Simulation summary

According to r2SCAN+rVV10, Pmmn Cu3Ge(100) on Fd-3m YNi2(111) has a work per unit area to separate the interface into two free surfaces of 3.05 J/m² and a minimum distance across the interface d_min of 2.38 angstrom.
According to r2SCAN+rVV10 with HSE06 band edges, a lorándite TlAsS2(001)/tetragonal AlInAs2(001) [zincblende (100)] junction has a VBM of TlAsS2 relative to AlInAs2 of -0.962 eV and a CBM of TlAsS2 relative to AlInAs2 of -0.205 eV.
At the the Wannier-Mott model (on r2SCAN's masses and permittivity) level, zinc-blende ZnS (space group No. 216) (remark: by the Wannier-Mott model) shows a calculated binding energy of the exciton associated with the optical gap of 0.06 eV.
At the r2SCAN+rVV10 level, a hexagonal Nd(0001)/D88 Ti5Si3(0001) junction shows a work per unit area to separate the interface into two free surfaces of 2.67 J/m², a minimum distance across the interface d_min of 2.86 angstrom and a work function of Nd minus that of Ti5Si3 of -1.07 eV.
According to r2SCAN+rVV10, I-4 Ni3P(100) on I-42m Cu2HgSiTe4(001) has a minimum distance across the interface d_min of 2.29 angstrom and an interface dipole Δ of 0.400 eV.
According to r2SCAN+rVV10, a cubic SrO(100)/cubic SrTe(100) junction has a work per unit area to separate the interface into two free surfaces of 0.428 J/m², a minimum distance across the interface d_min of 2.48 angstrom and an interface dipole Δ of -1.11 eV.
According to r2SCAN+rVV10 with HSE06 band edges, R-3c GaBO3(10-14) on Pm-3m SrTiO3(110) has a VBM of GaBO3 relative to SrTiO3 of -1.07 eV and a CBM of GaBO3 relative to SrTiO3 of 1.90 eV.
According to HSE06 with spin–orbit coupling, the Al0.1875Ga0.8125N/In0.125Ga0.875N heterojunction, (10−10) orientation, at the in-plane lattice constant of Al0.1875Ga0.8125N (remark: this method failed a lab check: barrier for holes) has a VBM of Al0.1875Ga0.8125N relative to In0.125Ga0.875N of -0.283 eV.
According to r2SCAN+rVV10, a hexagonal WSe2(0001)/tetragonal InGaP2(112) [zincblende (110)] junction has a work per unit area to separate the interface into two free surfaces of 0.270 J/m², a minimum distance across the interface d_min of 3.42 angstrom and an interface dipole Δ of -0.118 eV.
At the r2SCAN+rVV10 with HSE06 band edges level, a cubic Li2AgSb(110)/cubic Li3Sb(110) junction shows a VBM of Li2AgSb relative to Li3Sb of 0.881 eV and a CBM of Li2AgSb relative to Li3Sb of 0.518 eV.
At the r2SCAN+rVV10 with HSE06 band edges level, a ferroelectric orthorhombic HfO2(110)/orthorhombic P2O5(100) junction shows a VBM of HfO2 relative to P2O5 of 4.09 eV and a CBM of HfO2 relative to P2O5 of 2.53 eV.
At the r2SCAN+rVV10 level, Ir(111) in contact with Li3PO4(010) (remark: this method failed a lab check: a work of adhesion's change between two substrates) shows a reversible work per unit area to separate the interface into two free surfaces of 0.750 J/m², an interfacial work of adhesion (bounded above by 2γ of the metal) of 0.746 J/m² and a wetting angle of 138 °.